Q: What does binary-encounter-Bethe (BEB) theory on G0W0 levels//ωB97X-D3(BJ) give for gaseous RuCl3 (name: ruthenium trichloride) (remark: not checked against measurements)?
A: The electron-impact ionization rate constant (Maxwellian EEDF, Te = 2 eV) is 3.2e-16 m³/s, the electron-impact ionization rate constant (Maxwellian EEDF, Te = 3 eV) is 3e-15 m³/s, the electron-impact ionization rate constant (Maxwellian EEDF, Te = 5 eV) is 2.1e-14 m³/s and the electron-impact ionization rate constant (Maxwellian EEDF, Te = 10 eV) is 1.1e-13 m³/s.